DFT results

| Compound | Symmetry | System | Method | Remark | Result |
|---|---|---|---|---|---|
| In-Ga-Zn oxide (amorphous, 10:1:1 metal atomic ratio) | - | O atom (bonded to 4 In; 2.87 Å from the defect) at an O vacancy with one H 2.5 Å away (charge -1; as H on metal; the missing O was bonded to 2 In and 1 Ga; the metals nearest to the vacant site are In at 1.4 Å, Ga at 1.6 Å, In at 2.2 Å, In at 3.2 Å and In at 3.5 Å) | DFT-r2SCAN | not checked against measurements; a learned potential made the glass; metals trap two of the electrons, and in HSE06 such forms are almost never as stable as charge +1; without the cell's charged background, about 0.2 eV higher per unit of positive charge; with the core hole its sign may differ | initial-state contribution to the O 1s binding energy shift from the average over O atoms in the defect-free film 0.20 eV; initial-state O 1s core-level shift (CLS) from the same atom's binding energy in the pristine structure -0.06 eV |
| beta-Si3N4 | P63/m | interstitial Rh, charge +2, spin 1/2, about Ci symmetry, nucleus: N with 3 Si at 1.75 to 1.76 Å and 1 Rh at 2.49 Å, 2.49 Å from the atom with the most spin, mean of 2 alike | PBEsol on HSE06 geometries | - | isotropic ¹⁴N hfcc 15.0 MHz; ¹⁴N anisotropic hyperfine constant b (A∥ = a + 2b) 6.01 MHz; ¹⁴N quadrupole coupling constant e²qQ/h -0.98 MHz; spin-up minus spin-down electron count in the atom's Voronoi cell 0.114 electrons |
| wurtzite AlN | P63mc | magnesium-for-aluminum substitution adjacent to a vacancy on the aluminum sublattice, charge 0, spin 1, about Cs symmetry, nucleus: Al with 4 N at 1.87 to 1.88 Å, 5.11 Å from the atom with the most spin, mean of 2 alike | DFT-HSE06 | the ground state is unsure; may be spin-contaminated; the isotropic part lacks core polarization | ²⁷Al principal hyperfine constant A_ii (smallest in magnitude) -13.1 MHz; intermediate-magnitude principal value of the ²⁷Al hyperfine tensor -14.8 MHz; principal ²⁷Al hyperfine coupling of largest magnitude -15.6 MHz |
| N2O on fluorinated anatase TiO2(101), 5.2 terminal + 5.2 bridging F per nm² | - | not dissociated, surface concentration 0.86E14 cm-2 | r²SCAN+rVV10 | - | net atoms-in-molecules (Bader) charge on the adsorbate 0.00 e; change in vacuum level on adsorption -0.02 eV |
| Ge(110) terminated with one F per outermost Ge atom | - | etch step (*Ge)(*GeF)2GeF + NH3(g) → (*Ge)(*GeF)2Ge(NH2) + HF(g) (NH3 replacing F), periodic surface cell, 1.36 nm² in area | rev-vdW-DF2//r²SCAN+rVV10 | not checked against measurements | E_ads before reaction (negative = bound) -0.92 eV; net reaction energy including product desorption, relative to the separated reactants 0.15 eV; reaction energy from the separated reactants to the separated products, at the best site found 0.05 eV; reaction energy with products still adsorbed, relative to the separated reactants -0.26 eV; desorption energy (E_des) of the gas-phase product 0.41 eV |
| zinc blende GeSi | F-43m | silver-for-germanium substitution, ordered model, q = -1, n_def = 1×10²⁰ cm⁻³, without phonon-carrier scattering | HSE06 (partly with r²SCAN force constants) + T-matrix and Boltzmann transport | the same calculation in r2SCAN missed its lab check on dopants that give free carriers; rough, as its electronic state depends on the k-points; the real, disordered material conducts heat much less well; the force constants are rough | mean defect scattering rate of 0.5 THz phonons 0.17 ns⁻¹; mean defect scattering rate of 1 THz phonons 4.2 ns⁻¹; mean defect scattering rate of 1.5 THz phonons 78 ns⁻¹; mean defect scattering rate of 2 THz phonons 230 ns⁻¹; mean defect scattering rate of 3 THz phonons 110 ns⁻¹; mean defect scattering rate of 4 THz phonons 82 ns⁻¹ |
| In-Ga-Zn oxide (amorphous, 2:3:1 metal atomic ratio) | - | O atom (bonded to 1 In, 1 Ga and 1 Zn; 3.43 Å from the defect) at an O vacancy with one H 2.0 Å away (charge -1; as H on metal; the missing O was bonded to 1 In and 2 Ga; the metals nearest to the vacant site are In at 1.5 Å, Ga at 2.0 Å, Ga at 2.6 Å, Zn at 3.3 Å and Ga at 3.4 Å) | LAK on r²SCAN geometries | such values missed their lab check; a learned potential made the glass; it may ionize in a larger cell; metals trap two of the electrons, and in HSE06 such forms are almost never as stable as charge +1 | ¹⁷O C_Q 4.95 MHz |
| a Ge vacancy with added 4 H near the interface of pseudomorphic Si0.5Ge0.5 on Si(001) | - | 3.5 Å into the Si0.5Ge0.5 from interface 1 | DFT-r2SCAN | one site in one model; a nearby site is lower; a lower state of another sort isn't counted; not checked against measurements | −ΔE for the capture of 4 free H atoms, with q = 0 before and after capture 11.07 eV; binding energy w.r.t. 4 gas-phase H atoms (positive when bound), Fermi level at the valence band edge of Si0.5Ge0.5 11.07 eV |
| SiN(CH3)2 adsorbed on Ru/Si-terminated CsCl-type RuSi(110) precovered with 6.2 C per nm² | - | 0.97 nm² cell | optB88-vdW//rev-vdW-DF2 | the same calculation in rev-vdW-DF2 missed its lab check on clean surfaces; the surface itself rearranges; the layer rearranges into a higher form than its reference, and a lower one may exist; an adsorbed state may be short-lived; may include a further rebuilding of the surface | E_form using CH4, NH3, SiH4 and H2 gases as references 1.25 eV; ΔE_ads relative to the clean surface (positive = weaker adsorption) 0.83 eV |
| In-Ga-Zn oxide (amorphous, 3:1:1 metal atomic ratio) | - | In atom (bonded to 5 O and 1 H; to 5 O without the defect; 2.00 Å from the defect) at an O vacancy with one H 3.9 Å away (charge -1; as H on metal; the missing O was bonded to 2 In and 1 Zn; the metals nearest to the vacant site are Ga at 1.1 Å, Zn at 1.8 Å, Zn at 2.0 Å, In at 3.3 Å and Zn at 3.4 Å) | LAK on r²SCAN geometries | such values missed their lab check, which had only other elements; a learned potential made the glass; it may ionize in a larger cell; metals trap two of the electrons, and in HSE06 such forms are almost never as stable as charge +1; the sign means little, as η is near 1 | indium-115 quadrupolar coupling C_Q -130 MHz |
| hydrogen-passivated Si(100)-2×1 surface with one hydrogen atom on each dimer atom | - | etch step (*Si)2(*SiH)SiF + HF(g) → (*Si)(*SiH)SiF2 + *SiH (HF breaking the Si-Si back bond; doped with P; P in place of a subsurface Si, two bonds from the site), simulation box with 1.18 nm² in-plane area | rev-vdW-DF2//r²SCAN+rVV10 | r2SCAN+rVV10 missed its lab check on barriers; a state is metallic, and so sensitive to the k-mesh; for very heavy doping, and the dopant's effect is uncertain by about 0.1 eV | intrinsic activation barrier (referenced to the adsorbed reactants) 1.50 eV; ΔE_TS vs. isolated reactants 1.14 eV; reverse activation energy 1.70 eV |
| Mg at the Σ3(111)[1-10] symmetric tilt CTB of fcc Ir | - | substitutional (Ir replaced), solute loading 5.21 atoms per nm² | LAK + Landauer transport | the same calculation in r2SCAN missed its lab check on pure metals' clean boundaries; may not be converged | ΔRA relative to the clean boundary 0.63 fΩ m²; RA 0.730 fΩ m²; average reflection probability R 57.6 %; Landauer–Büttiker conductance per unit area 0.7889 ×10¹⁵ S/m² |
| hydroxylated (-111) facet of m-HfO2 bearing 2.3 terminal and 2.3 bridging OH groups plus 2.3 adsorbed H2O per nm² | - | Hf atom (bonded to 4 N, and to O of the surface) of intact adsorbed Hf(NEtMe)4, surface concentration Γ = 0.76 nm⁻² | r²SCAN ΔSCF on r²SCAN+rVV10 geometries | not checked against measurements; at best metastable, as a reacted form is lower; a bond of the surface opens; less sure for a transition metal in a compound | hafnium 4f7/2 photoemission binding-energy shift ΔE_b, referenced to Hf bound to 4 N in tetrakis(ethylmethylamino)hafnium gas 0.04 eV; initial-state part of the Hf 4f7/2 binding-energy shift relative to Hf bonded to 4 N in gaseous Hf(NEtMe)4 0.94 eV; ΔBE_FS of Hf 4f7/2 relative to Hf bonded to 4 N in gaseous Hf(NEtMe)4 -0.90 eV |
| atomic H adsorbed on Ni-terminated δ-Ni2Si(100) (axes b < a < c) precovered with 7.6 H per nm² | - | 1.05 nm² cell | RPBE//rev-vdW-DF2 | the same calculation in rev-vdW-DF2 missed its lab check on clean surfaces | energy of formation from H2(g) -0.04 eV; ΔE_ads relative to the clean surface (positive = weaker adsorption) 0.15 eV |
| rhombohedral perovskite AlLaO3 | - | manganese-for-aluminum substitution, spin state with total moment 4 μB for defect charge 0 and 5 μB for defect charge -1 | HISS | from an extrapolated curve; such barriers missed their lab check, and real ones can be far lower | classical barrier to hole trapping by the defect in charge state -1, from configuration-coordinate curves 1.11 eV |
| BiSbTe3 | P2/m | arsenic interstitial, ordered alloy | DD-RSH-CAM | - | d_NN(As–Te) at q = +3 2.76 Å; d_NN(As–Te) at q = -1 2.58 Å |
| hafnon (HfSiO4) | - | titanium-for-hafnium substitution, charge -2, spin 1, about Cs symmetry, nucleus: O with 1 Si at 1.60 Å, 1 Hf at 2.05 Å and 1 Ti at 2.30 Å, 2.3 Å from the atom with the most spin, mean of 2 alike | DD-PBE0 on HSE06 geometries | - | ¹⁷O A_iso -2.12 MHz; uniaxial hyperfine constant b of the oxygen-17 nucleus (A∥ = a + 2b) 0.54 MHz; ¹⁷O NQCC -3.51 MHz; spin-up minus spin-down electron count in the atom's Voronoi cell 0.020 electrons |
| a-GaZnO (Ga:Zn = 1:1) | - | O atom (bonded to 2 Ga and 2 Zn; 3.88 Å from the defect) at an O vacancy with one H 2.4 Å away (charge -1; as H on metal; the missing O was bonded to 1 Ga and 2 Zn; the metals nearest to the vacant site are Ga at 1.4 Å, Zn at 1.6 Å, Zn at 1.7 Å, Ga at 3.3 Å and Ga at 3.4 Å) | HSE06 on r²SCAN geometries | such values missed their lab check; a learned potential made the glass; metals trap two of the electrons; the sign means little, as η is near 1 | ¹⁷O C_Q -2.67 MHz |
| theta-Al2O3 | - | hafnium-for-aluminum substitution adjacent to a vacancy on the oxygen sublattice, charge 0, spin 1/2, on the Al site with 6 O at a mean 1.93 Å and the O site with 3 Al at a mean 1.79 Å, about Cs symmetry, nucleus: Al with 6 O at 1.86 to 2.02 Å, 3.21 Å from the atom with the most spin, mean of 2 alike | DFT-HSE06 | the isotropic part lacks core polarization | ²⁷Al principal hyperfine constant A_ii (smallest in magnitude) 10.2 MHz; intermediate-magnitude principal value of the ²⁷Al hyperfine tensor 10.3 MHz; principal ²⁷Al hyperfine coupling of largest magnitude 12.2 MHz |
| Ir adatom on Pt(100) | - | - | RPBE | the same calculation in r2SCAN+rVV10 missed its lab check on metal adatoms; functionals disagree on its spin | adatom adsorption energy, E_ads = E(slab+atom) − E(slab) − E(atom) -5.250 eV |
| the first intermediate in the aqueous cleavage of the Zr-O bond of Zr(OSiH3)2(OH)-OSiH3 (a cluster model of a silicate of Zr) by F⁻ | - | 3 further explicit waters, etchant at 1 mol/L, a path on which the metal first binds the new group; at this point: with the bond whole and a new group other than water on the metal | B3LYP-D4/C-PCM | - | Zr–O distance to the leaving group 2.025 Å; d(Zr–F) of the new bond 2.039 Å; ∠(new ligand–central atom–leaving group) 95 degrees |
| La/F co-substituted polar orthorhombic ZrO2, La at 6.25% of the cation sublattice and F at 3.12% of the anion sublattice | - | 0 GPa, one Zr30La2O62F2 quasirandom supercell, spatially uniform +P to −P switching, tetragonal pathway | r²SCAN+rVV10 | this method missed its lab check; real films switch at far lower fields | intrinsic coercive field for forward switching, from the steepest slope of the energy path 8.1 MV/cm; intrinsic E_c from the steepest slope of the path (backward) 7.4 MV/cm |
| Cl diffusion along the coincidence interface of Ir(111) with N-terminated TiN(111) | - | matched at 16:13 surface cells, rotated by 13.9°, TiN strained by 0.8% and 0.8% | RPBE | the same calculation in r2SCAN missed its lab check; an idealized interface | migration energy of the Cl–vacancy pair on Ir sites along [-101] 2.72 eV; migration energy of the Cl–vacancy pair on Ir sites along [1-21] 2.72 eV; migration activation energy E_m of interstitial(cy) Cl parallel to [-101] 1.49 eV; migration activation energy E_m of interstitial(cy) Cl parallel to [1-21] 1.49 eV |
| CH2CCC* on Co/Si-terminated CoSi2(110) | - | - | optB88-vdW//rev-vdW-DF2 | the same calculation in rev-vdW-DF2 missed its lab check | formation energy relative to CH4(g) and H2(g) 5.50 eV |
| SiO2 | P41212 | α-cristobalite, uniaxial tension along [100], other stresses relaxed | DFT-r2SCAN | - | d(Si–O) of the most stretched bond at tensile strain ε = 15% 1.642 Å; d(Si–O) of the most stretched bond at tensile strain ε = 17.5% 1.654 Å; d(Si–O) of the most stretched bond at tensile strain ε = 20% 1.669 Å; d(Si–O) of the most stretched bond at tensile strain ε = 22.5% 1.684 Å; d(Si–O) of the most stretched bond at tensile strain ε = 25% 1.701 Å; d(Si–O) of the most stretched bond at tensile strain ε = 27.5% 1.717 Å |
| TiCpCl2 adsorbed on Si/Ti-terminated Ti5Si3(0001) | - | - | optB88-vdW//rev-vdW-DF2 | the same calculation in rev-vdW-DF2 missed its lab check; the program warned about an electronic state; an adsorbate's ring lies on the surface, and has nearly left its metal | ΔE_form (ref. Ti(s), CH4(g), HCl(g), H2(g)) -1.25 eV |
| N(CH3)2* → CH3NCH2* + H* on the Mo/Si-terminated (110) surface of tetragonal MoSi2 | - | - | RPBE//rev-vdW-DF2 | - | activation barrier relative to the adsorbed reactant 1.00 eV |
| B3 AlAs | - | aluminum on the arsenic site, spin state with total moment 1 μB for defect charge -1 and 0 μB for defect charge -2 | DFT-r2SCAN | - | mass-weighted structural difference ΔQ = (Σ m_i ΔR_i²)^½ between charge states -1 and -2 2.36 amu^½ Å; largest single-atom relaxation between charge states -1 and -2 0.12 Å |
| bond scission in adsorbed CH3CNCH3 yielding CH3CNCH2* + H* on the Ni/Si termination of NiSi(010) (Miller indices for b < a < c) | - | - | r²SCAN+rVV10//rev-vdW-DF2 | not checked against measurements | energy of reaction with all species adsorbed separately 0.05 eV |
| Zn2SiO4 (amorphous) | - | reaction Si-O + HCl → Si-Cl + H-O of one molecule with one Si-O bond, at one 1.66 Å bond picked for a low transition state and for a low product, with the attacked Si bonded to 4 O, and the leaving O to 1 Si and 2 Zn at angles of 125° and 130° to the bond | r²SCAN on r²SCAN+rVV10 geometries | the same calculation in r2SCAN+rVV10 missed its lab check on reaction energies; a learned potential made the glass; other bonds change too; the search is unsure in glasses with a metal; the molecule splits at another bond first | ΔE_r with respect to the isolated gas molecule and the empty glass host (exothermic if < 0) -0.09 eV |
| magnesium-doped GaAlAs2 (P-4m2) with [Mg_Ga] = 1.4×10²¹ cm⁻³ (12.5% of that sublattice) | - | neutral dopants arranged periodically in an ordered alloy, fixed undoped r2SCAN cell, without spin-orbit interaction | LAK on r²SCAN geometries | the same calculation in HSE06 missed its lab check | optical (conductivity) effective mass of holes in the c direction (undoped host, RBA, same carrier density) 0.527 m_0; optical effective mass perpendicular to the c axis of the undoped host in the rigid-band approximation at the same hole concentration 0.525 m_0 |
| molybdenite (MoS2) | P63/mmc | fluorine-for-sulfur substitution adjacent to an oxygen-for-sulfur substitution, 2H polytype, at the measured lattice, charge +1, C3v symmetry, local vibrational mode: the 2nd highest of 3, 2-fold degenerate | RPBE | - | mode frequency (harmonic) 499 cm⁻¹ |